Simulation summary

Crystal, Case, Theory, Remark, Result
vacuum-separated ZrO₂ (112) slab containing 8 cation planes and constructed from the tetragonal structure (space group P42/nmc), "indexed with a = 3.6 Å, b = 3.6 Å, c = 5.2 Å, coverage of 3 HF per 37 Å² on each surface", r²SCAN+rVV10, not checked against measurements; it may have no barrier to the lower form; sensitive to the arrangement of H; only metastable; the k-mesh can miss a band edge, ionisation energy (mean of both faces) 7.91 eV; electron affinity referenced to the mean vacuum level of the two surfaces 3.17 eV; calculated band-gap energy (counting any surface states) 4.74 eV
free-standing (111) slab of polar orthorhombic (Pca21) Hf₀.₅Zr₀.₅O₂ with 3 cation layers, "c-axis polarization, plane-by-plane Hf/Zr alternation, 1×2 surface supercell, 1 extra O²⁻ on the positive surface and as many missing from the negative surface per 91 Å²", HSE06 on r²SCAN+rVV10 geometries, not checked against measurements; the k-mesh can miss a band edge, ionization potential (IP) on the positive-polarization side 7.77 eV; E_vac − E_VBM at the negative polar surface 7.58 eV; electron affinity χ of the positively poled surface 2.42 eV; electron affinity (EA) on the face with negative polarisation charge 2.22 eV; calculated band-gap energy (counting any surface states) 5.36 eV
unsupported 8-cation-layer HfO₂ (-111) slab cleaved from the monoclinic P21/c phase, "in-plane lattice constants optimized, areas taken before relaxation, unpassivated", one-shot HSE06 on r²SCAN+rVV10 orbitals and geometries, this method missed its lab check; the k-mesh can miss a band edge, depth of the bulk valence band maximum below the average of the two surface vacuum levels 8.02 eV